Compound  Symmetry  Method  Result
Li5N  C2/c  DFT-r2SCAN  density 0.84 g/cm³; energy above competing phases 37 meV/atom; cohesive energy 2.37 eV/atom; states at Fermi level 0.26 per eV per atom
Pb2TiO5  Ima2  DFT-r2SCAN  volume 13.7 Å³ per atom